Simulation summary

When Pb2GeSe2Te (P3m1, no. 156) is calculated with LDA, the lowest optical phonon at the zone centre (negative if imaginary) is 47.91 cm⁻¹.
We ran PBEsol on GaRh7 (Fm-3m, no. 225) (+0.8% uniaxial strain along [001]) (remark: without LO-TO splitting) and found that its highest zone-center phonon is 269 cm⁻¹.